PBEsol+SOC run on DyCuOSe (P4/nmm) (remark: not the ground state) finished: net magnetization = 1.23 μB per atom
GGA-PBEsol run on Pt₂NiAg (P4/mmm), (110) facet, 3.9 Å thin film finished: net magnetization = 0.36 μB per atom
HSE run on MnAlTe4 (P2/m), sheet, 2 layers finished: net magnetization = 0.46 μB per atom
vdW-DF-cx run on Ba₂ScTiO₆ (Fm3̄m) finished: net magnetization = 0.01 μB per atom
GGA-PBEsol run on Ir₂CoZn, (110) slab, thickness ~8 Å, Ru replacing the outermost Co atoms finished: net magnetization = 0.21 μB per atom
DFT-LDA run on Co2Cu2Al (I4/mmm) finished: net magnetization = 0.23 μB per atom
r2SCAN+D3(BJ) run on VAl5 (P6322), (10-10) surface, 8.4 Å film finished: net magnetization = 0.29 μB per atom
r²SCAN run on Cr4AgZnTe5Se3 (Cm) finished: net magnetization = 0.83 μB per atom